crystal	symmetry	functional	optical dielectric constant	lowest optical phonon frequency [cm^-1]	maximum phonon frequency ω_max at Γ (with NAC) [cm^-1]	maximum principal refractive index n_max	largest principal component of the Born dynamical charge on vanadium [e]
aluminium vanadate (AlVO₄)	P1̄	r²SCAN+U	3.61	100	1084	1.91	4.13